Simulation summary

Ni6SiTi in #123 by r²SCAN → density 8.16 g/cm³, cohesive energy 5.10 eV/atom, states at Fermi level 0.312 per eV per atom
Li2NaO12Si4V in #2 by r²SCAN → density 2.93 g/cm³, energy above competing phases 20 meV/atom, cohesive energy 5.87 eV/atom
AlO6Y3 in #36 by r²SCAN → density 4.96 g/cm³, energy above competing phases 16 meV/atom, cohesive energy 7.03 eV/atom
KS2Sb in #14 by GGA-PBEsol → density 3.21 g/cm³, energy above competing phases 34 meV/atom; vs experiment: KS2Sb (monoclinic, C2/c): density 3.26 g/cm³ (X-ray density)
Ba3Ge2Si2Te in #11 by r2SCAN+rVV10 → density 4.52 g/cm³, energy above competing phases 37 meV/atom, cohesive energy 4.28 eV/atom
LaS3Sc in #62 by r²SCAN → density 4.07 g/cm³, energy above competing phases -26 meV/atom, cohesive energy 5.75 eV/atom
AlN (aluminum nitride) in #61 by r²SCAN → density 3.14 g/cm³, energy above competing phases 42 meV/atom, cohesive energy 5.78 eV/atom; vs experiment: AlN (P63mc): cohesive energy 1113 kJ/mol (heats of formation); AlN (hexagonal, P63mc): density 3.25 g/cm³ (293 K)
Al2MgN4Sn in #31 by r²SCAN → density 4.37 g/cm³, energy above competing phases 24 meV/atom, cohesive energy 4.96 eV/atom
Ca3NF3 in Pm-3m by r2SCAN+rVV10 → density 2.94 g/cm³, energy above competing phases 42 meV/atom, cohesive energy 5.13 eV/atom
As2Ca2HgPb2Se2Sn in #166 by r2SCAN+rVV10 → density 6.63 g/cm³, cohesive energy 3.48 eV/atom
HgHf2GeTe2 in P63/mmc by r2SCAN+rVV10 → density 9.28 g/cm³, energy above competing phases 39 meV/atom, cohesive energy 4.56 eV/atom, states at Fermi level 0.21 per eV per atom
HfO4Th in #13 by r²SCAN → density 9.67 g/cm³, cohesive energy 7.90 eV/atom
Zr2Pt2N in P-3m1 by r²SCAN → density 11.92 g/cm³, energy above competing phases 354 meV/atom, cohesive energy 6.63 eV/atom, states at Fermi level 0.59 per eV per atom
AsHfKO5 in #33 by r²SCAN → density 4.74 g/cm³, energy above competing phases -10 meV/atom, cohesive energy 5.55 eV/atom
F5Na2Y in #63 by r²SCAN → density 3.61 g/cm³, energy above competing phases 95 meV/atom, cohesive energy 4.98 eV/atom
BGa7N8 in #8 by r²SCAN → density 5.98 g/cm³, energy above competing phases 136 meV/atom, cohesive energy 4.63 eV/atom
ORuZr6 in #2 by r²SCAN → density 7.19 g/cm³, energy above competing phases 56 meV/atom, cohesive energy 6.30 eV/atom, states at Fermi level 0.47 per eV per atom
CeNi4Si in #65 by r²SCAN → density 8.25 g/cm³, energy above competing phases -25 meV/atom, cohesive energy 5.10 eV/atom, states at Fermi level 0.79 per eV per atom
F4GaIn in #14 by r²SCAN → density 4.96 g/cm³, energy above competing phases -5 meV/atom, cohesive energy 3.99 eV/atom
NbO6Ru2 in #65 by r²SCAN → density 6.56 g/cm³, energy above competing phases 52 meV/atom, cohesive energy 5.78 eV/atom, states at Fermi level 0.32 per eV per atom
HfN in P63/mmc by r²SCAN → density 13.55 g/cm³, cohesive energy 7.34 eV/atom, states at Fermi level 0.167 per eV per atom; vs experiment: HfN (Fm-3m): density 14.1 g/cm³; HfN (NaCl type, Fm-3m): cohesive energy 8.03 eV per atom
Ni5Pt3 in #71 by r²SCAN → density 14.60 g/cm³, energy above competing phases 6 meV/atom, cohesive energy 5.12 eV/atom, states at Fermi level 1.00 per eV per atom
Ba2CsHf2O12RbTa2 in #38 by r²SCAN → density 7.62 g/cm³, energy above competing phases 50 meV/atom, cohesive energy 6.63 eV/atom
LaPt3 in #221 by r²SCAN → density 16.07 g/cm³, energy above competing phases 141 meV/atom, cohesive energy 6.13 eV/atom, states at Fermi level 0.58 per eV per atom
HfMn6Sn6 in #191 by r²SCAN → density 8.34 g/cm³, energy above competing phases 13 meV/atom, cohesive energy 3.58 eV/atom, states at Fermi level 0.77 per eV per atom
CsGe2NiTe6 in #149 by r2SCAN+rVV10 → density 5.14 g/cm³, energy above competing phases 114 meV/atom, cohesive energy 3.13 eV/atom, states at Fermi level 0.21 per eV per atom
Cs2LiSbCl6 in Fm-3m by r2SCAN+rVV10 → density 3.57 g/cm³, energy above competing phases -3 meV/atom, cohesive energy 3.23 eV/atom
Au5Hf14Os15Ti4 in #12, NSP calculation by r²SCAN → density 16.84 g/cm³, cohesive energy 7.15 eV/atom, states at Fermi level 0.315 per eV per atom
C8CsTe in #2 by r²SCAN → density 2.94 g/cm³, energy above competing phases 41 meV/atom, cohesive energy 6.56 eV/atom, states at Fermi level 0.16 per eV per atom
Sr2B2O5 (strontium pyroborate) in #2 by r²SCAN → density 3.64 g/cm³, energy above competing phases 12 meV/atom, cohesive energy 6.37 eV/atom
wolframite-type scandium tantalate in #13 by r²SCAN → density 6.89 g/cm³, energy above competing phases -71 meV/atom, cohesive energy 7.37 eV/atom
Cu4SSe5 in #59 by r²SCAN → density 5.86 g/cm³, energy above competing phases 71 meV/atom, cohesive energy 3.23 eV/atom, states at Fermi level 0.64 per eV per atom